r²SCAN+rVV10 run on Tl5NpSe4 [#12] finished: spontaneous magnetization = 0.15 T, DOS spin polarization at EF = 48 %
HSE run on Ba3Bi5 [#43] finished: computed Eg = 0.00 eV
r²SCAN+SOC run on Ca9O2F14 [#147] finished: spin splitting of the valence band = 0.00 meV, k-linear spin-splitting coefficient of the valence band = 0.00 eV Å, spin splitting ΔCB = 0.00 meV, spin-splitting parameter α of the conduction band = 0.00 eV Å
r²SCAN run on Pd4AgGa [#65] finished: ε2 at 0.5 eV excluding the intraband (Drude) term = 58, ε2 at 0.75 eV excluding the intraband (Drude) term = 39, ε2 at 1 eV excluding the intraband (Drude) term = 31, ε2 at 1.25 eV excluding the intraband (Drude) term = 24, ε2 at 1.5 eV excluding the intraband (Drude) term = 21, ε2 at 2 eV excluding the intraband (Drude) term = 15
r²SCAN run on Mg4B6O13 [#217] finished: elastic tensor component C11 = 300 GPa, elastic tensor component C12 = 124 GPa, elastic tensor component C44 = 96.1 GPa
r²SCAN run on TaRh2Au [P4/mmm] finished: N(EF) including spin-orbit coupling = 0.13 per eV per atom
r²SCAN run on Fe2NiB [#62] finished: elastic tensor component C11 = 301 GPa, elastic tensor component C12 = 137 GPa, elastic tensor component C13 = 195 GPa, elastic tensor component C22 = 375 GPa, elastic tensor component C23 = 122 GPa, elastic tensor component C33 = 260 GPa
r²SCAN run on Fe3Pd2Pt [#65] finished: μ_Pd = 0.38 Bohr magnetons, μ_Pt = 0.43 Bohr magnetons
r²SCAN run on La2Pd5Cu2Ag [#127] finished: ε2 at 0.5 eV excluding the intraband (Drude) term = 66, ε2 at 0.75 eV excluding the intraband (Drude) term = 47, ε2 at 1 eV excluding the intraband (Drude) term = 27, ε2 at 1.25 eV excluding the intraband (Drude) term = 22, ε2 at 1.5 eV excluding the intraband (Drude) term = 19, ε2 at 2 eV excluding the intraband (Drude) term = 27
r²SCAN run on Zn2Pt3O8 [#12] finished: average QTAIM atomic volume of Zn = 10.3 Å^3, average QTAIM atomic volume of Pt = 12.6 Å^3, average QTAIM atomic volume of O = 11.5 Å^3
r²SCAN+rVV10 run on PuH2Cl6 [#15] finished: atomic volume = 25.0 Å^3/atom
r²SCAN run on yttrium oxytelluride [#139] finished: average Bader charge of Y = 2.13 e, average Bader charge of O = -1.43 e, average Bader charge of Te = -1.40 e
r²SCAN run on Co6ZnGa5 [#65] (remark: metallic, and in good metals electrons carry most of the heat) finished: B/G = 1.71, longitudinal sound velocity = 5.69 km/s, S-wave velocity VS = 3.26 km/s, average sound velocity = 3.62 km/s, Debye temperature TD = 475 K, minimum lattice thermal conductivity = 1.3 W/(m K)
r²SCAN+rVV10 run on Y2InS [#160] finished: nearest-neighbour bond length d(Y–S) = 2.70 Å, nearest-neighbour bond length d(Y–In) = 3.25 Å
r²SCAN+rVV10 run on caesium magnesium bromide [#194] finished: elastic tensor component C11 = 34.8 GPa, elastic tensor component C12 = 11.5 GPa, elastic tensor component C13 = 5.5 GPa, elastic tensor component C33 = 50.8 GPa, elastic tensor component C44 = 3.4 GPa
r²SCAN+U run on TlWF6 [P-1] finished: average QTAIM atomic volume of Tl = 28.8 Å^3, average QTAIM atomic volume of W = 9.4 Å^3, average QTAIM atomic volume of F = 15.1 Å^3